Computed values

Within rev-vdW-DF2//r2SCAN+rVV10, the reaction [C2H2N3]* + Ru(EtCp)2 → EtCp* + [C2H2N3]Ru(EtCp) (Ru(EtCp)2 = bis(ethylcyclopentadienyl)ruthenium) at a full inhibitor layer of 1,2,4-triazole (bound by triazole + OH* → C2H2N3* + H2O; 3.4 per nm²) on a-SiO2 (4.1 OH/nm²) (surface cell area 1.45 nm²) (remark: not checked against measurements; a higher saddle may lie on the way; from a constrained structure, not a true saddle; one patch of a glass that a learned potential made; the slab has a lower form) is found to have a transition-state level, with the zero of energy at the separated reactants of 2.35 eV and an activation barrier relative to the adsorbed state of 3.06 eV.

The reaction N-H* + Hf(NMe2)4 → N-Hf(NMe2)3* + HNMe2 (Hf(NMe2)4 = tetrakis(dimethylamido)hafnium) at a full inhibitor layer of benzotriazole (bound by benzotriazole + NH2* → C6H4N3* + NH3; 3.4 per nm²) on amorphous Si3N4 with 4.3 NH2 and 4.3 NH per nm² (1.16 nm² cell) was studied in ωB97M-V//r2SCAN+rVV10 (remark: not checked against measurements; from a constrained structure, not a true saddle; its edge-sharing tetrahedra may be unusually reactive; one patch of a glass that a learned potential made; the slab has a lower form), where its transition-state level, with the zero of energy at the separated reactants equals 2.96 eV, its activation barrier relative to the adsorbed state equals 3.82 eV and its shift of the transition-state energy by the inhibitor, inhibited less uninhibited surface, each at its best site equals 3.95 eV.

The reaction Hf(OtBu)4 → Hf(OtBu)3* + OtBu* (Hf(OtBu)4 = tetrakis(tert-butoxo)hafnium) at a full inhibitor layer of trimethoxy(propyl)silane (bound by Si(nPr)(OMe)3 → SiC5H13O2* + CH2O* + ½ H2; 2.0 per nm²) on bare W(110) (1.48 nm² cell) was studied in r2SCAN+rVV10 (remark: not checked against measurements; from a constrained structure, not a true saddle; the inhibitors move aside, over an unknown barrier), where its transition-state level, with the zero of energy at the separated reactants equals 3.53 eV, its activation barrier relative to the adsorbed state equals 4.60 eV and its shift of the transition-state energy by the inhibitor, inhibited less uninhibited surface, each at its best site equals 6.44 eV.

The reaction [C4H9O3P]H* + HfCl4 → [C4H9O3P]HfCl3* + HCl at a full inhibitor layer of butylphosphonic acid (bound by BuPO3H2 + OH* → PC4H10O3* + H2O; 5.4 per nm²) on a-Al2O3 (7.2 OH/nm²) (surface cell area 1.11 nm²) was studied in ωB97M-V//r2SCAN+rVV10 (remark: not checked against measurements; from a constrained structure, not a true saddle; one patch of a glass that a learned potential made; the reference layer relaxed to a lower form; the slab has a lower form; the top may be a constrained point on the way into the layer), where its transition-state level, with the zero of energy at the separated reactants equals 0.27 eV.

Within HSE06-D3(BJ)//r2SCAN+rVV10, the reaction [C4H9S]* + MoO2Cl2 → Cl* + [C4H9S]MoO2Cl at a full inhibitor layer of butanethiol (bound by BuSH + OH* → C4H9S* + H2O; 3.3 per nm²), less one molecule per cell, on amorphous HfO2 with 6.7 OH per nm² (1.19 nm² cell) (remark: not checked against measurements; from a constrained structure, not a true saddle; one patch of a glass that a learned potential made; the constraint may raise the top) is found to have a transition-state level, with the zero of energy at the separated reactants of -1.03 eV and an activation barrier relative to the adsorbed state of 0.32 eV.

The reaction HfCl4 → HfCl3* + Cl* at a full inhibitor layer of (dimethylamino)trimethylsilane (bound by SiMe3(NMe2) → SiC5H14N* + ½ H2; 2.0 per nm²) on Mo (110), bare (surface cell area 1.54 nm²) was studied in r2SCAN+rVV10 (remark: not checked against measurements; other bonds change too; the inhibitors move aside, over an unknown barrier; the top may be a constrained point on the way into the layer), where its transition-state level, with the zero of energy at the separated reactants equals -0.25 eV and its shift of the transition-state energy by the inhibitor, inhibited less uninhibited surface, each at its best site equals 2.93 eV.

The reaction Hf(NO3)4 → HfN4O12* (with its ring open) at a full inhibitor layer of (dimethylamino)trimethylsilane (bound by SiMe3(NMe2) → SiC5H14N* + ½ H2; 1.9 per nm²) on Ru (0001), bare (surface cell area 1.57 nm²) was studied in optB88-vdW//r2SCAN+rVV10 (remark: not checked against measurements; from a constrained structure, not a true saddle; other bonds change too; the inhibitors move aside, over an unknown barrier; the top may be a constrained point on the way into the layer), where its transition-state level, with the zero of energy at the separated reactants equals -1.56 eV.

The reaction MoO2Br2 → MoO2Br* + Br* at a full inhibitor layer of bis(dimethylamino)dimethylsilane (bound by SiMe2(NMe2)2 → SiC4H12N* + C2H6N*; 1.1 per nm²) on bare TiN(100) surface (surface cell area 1.78 nm²) was studied in optB88-vdW//r2SCAN+rVV10 (remark: not checked against measurements; from a constrained structure, not a true saddle), where its transition-state level, with the zero of energy at the separated reactants equals -3.28 eV, its activation barrier relative to the adsorbed state equals 0.37 eV and its shift of the transition-state energy by the inhibitor, inhibited less uninhibited surface, each at its best site equals 0.42 eV.